Formula & Case & Theory & Remark & Result \\
\hline
surface-bound NH$_{2}$ on the mixed Ni/Si-terminated (111) plane of NiSi & 1.16 nm² cell & optB88-vdW//rev-vdW-DF2 & not checked against measurements & E$_{form}$ per adsorbate (mean, 0.9 nm⁻², reference states NH$_{3}$(g), H$_{2}$(g)) -1.08 eV; E$_{form}$ per adsorbate (mean, 3.5 nm⁻², reference states NH$_{3}$(g), H$_{2}$(g)) -1.04 eV; E$_{form}$ per adsorbate (mean, 5.2 nm⁻², reference states NH$_{3}$(g), H$_{2}$(g)) -0.98 eV; E$_{form}$ per adsorbate (mean, 6.9 nm⁻², reference states NH$_{3}$(g), H$_{2}$(g)) -0.79 eV; E$_{form}$ per adsorbate (mean, 8.6 nm⁻², reference states NH$_{3}$(g), H$_{2}$(g)) -0.67 eV; E$_{form}$ per adsorbate (mean, 10.4 nm⁻², reference states NH$_{3}$(g), H$_{2}$(g)) -0.60 eV \\
an adlayer of NH on Ru(0001) & 1.02 nm² cell & optB88-vdW//rev-vdW-DF2 & - & E$_{form}$ per adsorbate (mean, 1.0 nm⁻², reference states NH$_{3}$(g), H$_{2}$(g)) -0.80 eV; E$_{form}$ per adsorbate (mean, 3.9 nm⁻², reference states NH$_{3}$(g), H$_{2}$(g)) -0.72 eV; E$_{form}$ per adsorbate (mean, 5.9 nm⁻², reference states NH$_{3}$(g), H$_{2}$(g)) -0.57 eV; E$_{form}$ per adsorbate (mean, 7.9 nm⁻², reference states NH$_{3}$(g), H$_{2}$(g)) -0.52 eV; E$_{form}$ per adsorbate (mean, 9.8 nm⁻², reference states NH$_{3}$(g), H$_{2}$(g)) -0.42 eV; E$_{form}$ per adsorbate (mean, 11.8 nm⁻², reference states NH$_{3}$(g), H$_{2}$(g)) -0.27 eV \\